Computed values

r²SCAN gives a substitutionally disordered alloy of Gd<sub>0.25</sub>Y<sub>0.75</sub>AlO<sub>3</sub> (Pnma) a mean nearest-neighbor Gd–O bond distance of 2.43 Å and a mean nearest-neighbor Y–O bond distance of 2.41 Å.
r²SCAN predicts that a substitutionally disordered alloy of Cu<sub>2</sub>Zn<sub>0.375</sub>Mg<sub>0.625</sub>SiS<sub>4</sub> (Pmn2<sub>1</sub>) has a mean nearest-neighbor Zn–S bond distance of 2.36 Å and a mean nearest-neighbor Mg–S bond distance of 2.45 Å.
r²SCAN+rVV10 predicts that a substitutionally disordered alloy of Sn<sub>0.486</sub>Ba<sub>0.514</sub>Te (Fm-3m) has a mean nearest-neighbor Sn–Te bond distance of 3.29 Å and a mean nearest-neighbor Ba–Te bond distance of 3.45 Å.
r²SCAN predicts that a substitutionally disordered alloy of V<sub>3</sub>Ge<sub>0.5</sub>Al<sub>0.5</sub> (Pm-3n) has a mean nearest-neighbor V–Ge bond distance of 2.67 Å and a mean nearest-neighbor V–Al bond distance of 2.68 Å.
r²SCAN predicts that a substitutionally disordered alloy of Ba<sub>0.486</sub>Ca<sub>0.514</sub>F<sub>2</sub> (Fm-3m) has a mean nearest-neighbor Ba–F bond distance of 2.63 Å and a mean nearest-neighbor Ca–F bond distance of 2.43 Å.
r²SCAN predicts that a substitutionally disordered alloy of Ti<sub>2</sub>Al<sub>0.5</sub>Sn<sub>0.5</sub>C (P6<sub>3</sub>/mmc) has a mean nearest-neighbor Ti–Al bond distance of 2.91 Å, a mean nearest-neighbor Ti–Sn bond distance of 2.93 Å, an average Al–Al nearest-neighbor distance of 3.02 Å, a mean nearest-neighbor Al–Sn bond distance of 3.10 Å and an average Sn–Sn nearest-neighbor distance of 3.20 Å.
r²SCAN+U gives a random alloy of LaTi0.375Sc0.625O3 (Pnma) a mean nearest-neighbor Ti–O bond distance of 2.06 Å and a mean nearest-neighbor Sc–O bond distance of 2.10 Å.
r²SCAN predicts that a random alloy of Zr0.625Ti0.375O2 (P21/c) has a mean nearest-neighbor Zr–O bond distance of 2.15 Å and a mean nearest-neighbor Ti–O bond distance of 2.08 Å.
r²SCAN gives a substitutionally disordered alloy of Hf<sub>2</sub>Ge<sub>0.75</sub>Ni<sub>0.25</sub> (I4/mcm) a mean nearest-neighbor Hf–Ge bond distance of 2.81 Å, a mean nearest-neighbor Hf–Ni bond distance of 2.78 Å, an average Ge–Ge nearest-neighbor distance of 2.69 Å, a mean nearest-neighbor Ge–Ni bond distance of 2.58 Å and an average Ni–Ni nearest-neighbor distance of 2.49 Å.
r²SCAN gives a random alloy of Ge0.881Si0.119O2 (P42/mnm) a mean nearest-neighbor Ge–O bond distance of 1.88 Å and a mean nearest-neighbor Si–O bond distance of 1.81 Å.
r²SCAN gives a substitutionally disordered alloy of Zr<sub>0.5</sub>Y<sub>0.5</sub>B<sub>12</sub> (Fm-3m) a mean nearest-neighbor Zr–B bond distance of 2.76 Å and a mean nearest-neighbor Y–B bond distance of 2.77 Å.
r²SCAN predicts that a random alloy of Co0.5Ga0.5Pt3 (Pm-3m) has a mean nearest-neighbor Co–Pt bond distance of 2.74 Å and a mean nearest-neighbor Ga–Pt bond distance of 2.76 Å.